[DFT-PBEsol] Sr6GeO8 (space group Fm-3m): orientationally averaged effective hole mass (harmonic average) = 1.248 m_0, G_Hill = 57.39 GPa, E_VRH = 143.6 GPa, C11 = 182.6 GPa, C12 = 52.96 GPa, C44 = 52.90 GPa
[vdW-DF3-opt1] Mg3CdO4 (space group P3m1): orientationally averaged effective hole mass (harmonic average) = 1.157 m_0
[DFT (r2SCAN)] orthorhombic Ca₂SnP₂ (space group No. 36): orientationally averaged effective hole mass (harmonic average) = 0.536 m_0, largest normal-mode wavenumber at the simulation cell's Brillouin-zone center = 318.7 cm⁻¹
[DFT (r2SCAN)] hexagonal Na₃Sr₃P₂Sb (space group No. 189): orientationally averaged effective hole mass (harmonic average) = 0.432 m_0
[MVS] monoclinic Sc₂STeSe (space group No. 10): orientationally averaged effective hole mass (harmonic average) = 0.428 m_0
[DFT (r2SCAN)] triclinic KGaGeSeS₃ (space group No. 1): orientationally averaged effective hole mass (harmonic average) = 1.126 m_0
[PBEsol+D3(BJ)] tetragonal CaSnN₂ (space group No. 122) (remark: doubtful: it relaxed to a cell whose proportions differ from the given one's by over 8%): orientationally averaged effective hole mass (harmonic average) = 0.593 m_0
[WC] monoclinic SrCaCdS₃ (space group No. 15): orientationally averaged effective hole mass (harmonic average) = 0.752 m_0